Calculated properties

## orthorhombic Ir2PdZn8 [#65]
r²SCAN results
real part of the dielectric constant at a wavelength of 633 nm: -7.9
imaginary part of the dielectric function at 633 nm: 16

## Pd8Zn2Al [C2/m]
r²SCAN results
real part of the dielectric constant at a wavelength of 633 nm: -8.4
imaginary part of the dielectric function at 633 nm: 21